Simulation summary

Bi2CuF11 (space group P-1) by r²SCAN+U → Bi 6s orbital occupancy per atom 1.2, Bi 6s-band center vs. VBM (occupied states) -8.69 eV, Bi 6p orbital occupancy per atom 0.8, Bi 6p-band center vs. VBM (occupied states) -4.96 eV, Cu 3d orbital occupancy per atom 9.0, Cu 3d-band center vs. VBM (occupied states) -3.27 eV